Calculated properties

Crystal & Space group & Method & Remark & Result \\
\hline
Sc$_2$CuO$_4$ & P4/ncc, no. 130 & DFT (PBEsol) & not the ground state & c$_{13}$ 99.02 GPa; c$_{33}$ 309.4 GPa; c$_{44}$ 67.94 GPa; largest local magnetic moment (spin contribution) 0.519 μ_B; Poisson's ratio ν$_H$ in the Hill approximation 0.304; longitudinal sound speed in the polycrystalline material 7.451 km/s \\
Hf$_2$OSe & R3m, no. 160 & DFT (PBEsol) & - & c$_{13}$ 155.3 GPa; c$_{33}$ 225.8 GPa; c$_{44}$ 85.09 GPa; ħω_p (directional average) 4.912 eV; in-plane Drude plasma frequency 4.989 eV; ρ$_{0λ}$ averaged over transport directions 12.67 10⁻¹⁶ Ω m² \\